Calculated properties

ωB97X-D3(BJ) gives gaseous IrHF3⁺ (singlet, cation of: trifluorohydridoiridium) an iridium–hydrogen distance of 1.521 Å, a centre-to-ligand Ir–F distance of 1.782 Å, an angle subtended at Ir by two F atoms of 120 degrees and a F–Ir–H interatomic angle of 93 degrees.